Simulation summary

According to HSE, a P substitutional on C (next to 6 Zr) in ordered Hf0.25Zr0.75C (space group R-3m) (1 in 16) has a ΔE_sub of 0.0 eV.
According to HSE03, a thin (11-20)-oriented layer of FePtO2 (about 8 Å thick (on the ordered crystal's own axes), with Cr for the outermost Fe) has a largest single-site spin moment (m_max) of 2.520 μB.
According to r²SCAN, W3VN4 (100) (space group Imm2) (5.7 Å film) has a vacuum work function of 4.7 eV.
At the LDA level, Li2MgSiSe2S2 (space group C2) shows a directionally averaged hole effective mass (harmonic mean) of 1.305 m₀ and an E_mix (ref. MgLi2SiS4 and MgLi2SiSe4, both I-42m) of 1.555 meV per atom.
At the r²SCAN level, Al3IrHf2 (10-10) (space group P63/mmc) (9.0 Å film) shows a vacuum work function of 3.9 eV.
According to GW (G₀W₀@r²SCAN), BiSbGe2O7 (space group C2) has a theoretical bandgap energy of 3.2 eV.
At the r²SCAN level, CoMoTa2 (110) (space group P4/mmm) (4.5 Å film) shows an electronic DOS in a window of about ±0.2 eV centered on the Fermi energy of 0.908 states/eV per atom.
According to HSE06+D3(BJ), Zr2HfSTe5 (space group Cm) (remark: doubtful: it includes the strain energy of another functional's geometry) has an enthalpy of formation of -1.1 eV per atom.
At the HSE06@PBE level, a thin (10-10)-oriented layer of CdSe (about 11 Å thick, with S for the outermost Se) shows a valence band maximum below the vacuum level of 6.4 eV.
According to HSE, a P substitutional on Se in Hf2N2Se (space group Immm) (1 in 5) has an a-axis lattice constant of 3.576 angstrom, a lattice parameter b of 4.097 angstrom, a c of 11.91 angstrom, a ⟨d⟩ from the doped site to its 4 NNs of 2.754 angstrom and a change in cell volume per atom of -0.372 %.
According to GGA-PBEsol, Au2YMg2 (100) (space group I4/mmm) (4.0 Å film) has a surface energy γ of 1.1 J m⁻².
At the BEEF-vdW level, hcp Cu shows an electronic DOS in a window of about ±0.4 eV centered on the Fermi energy of 0.321 states/eV per atom.
According to GGA-PBEsol, a neutral H interstitial in Au8Cu3 (space group C2/m) (33-atom cell) has an electronic DOS in a window of about ±0.4 eV centered on the Fermi energy of 0.283 states/eV per atom.
According to r²SCAN, the (0001) surface of PtCu3 (space group P63/mmc) (8.4 Å film) has a surface energy γ of 1.6 J m⁻².
According to GGA-PBEsol, Hg2SiS4 (101) (space group I-42m) (10.1 Å film) has a surface energy γ of 0.2 J m⁻².
According to LDA, CoNb2Si2 (space group Immm) has an electronic DOS in a window of about ±0.4 eV centered on the Fermi energy of 0.606 states/eV per atom.